Computed values

| Formula | Space group | Functional | Pugh ratio (K/G) | Longitudinal wave velocity [km/s] | Shear wave velocity [km/s] | Mean sound speed [km/s] | θ_Debye [K] | Minimum lattice thermal conductivity [W m⁻¹ K⁻¹] |
|---|---|---|---|---|---|---|---|---|
| triclinic Sr3Ga3N5 | P-1 | r²SCAN | 2.11 | 5.61 | 3.03 | 3.38 | 405 | 1.1 |